With PBEsol on HSE06 geometries, we obtain for the Ir(Hf) defect in monoclinic HfO2 (space group P2_1/c) (charge +2, spin 3/2, about C1 symmetry, nucleus: Ir with 6 O at 1.86 to 2.01 Å, part of the defect and with the most spin) (remark: transition-metal guests' couplings missed their lab check; the ground state is unsure; the orbital term is left out, and may be large; the isotropic part lacks core polarization) an anisotropic ¹⁹³Ir hyperfine constant b (A∥ = a + 2b) of 1.40 MHz.
Calculations on the Ir(Zn) defect in wurtzite ZnO (space group P6_3mc) (charge +1, spin 1, about Cs symmetry, nucleus: Ir with 5 O at 2.01 to 2.14 Å, part of the defect and with the most spin) with DD-PBE0 on HSE06 geometries (remark: transition-metal guests' couplings missed their lab check; the orbital term is left out, and may be large; the isotropic part lacks core polarization) yield an anisotropic ¹⁹³Ir hyperfine constant b (A∥ = a + 2b) of -21.8 MHz.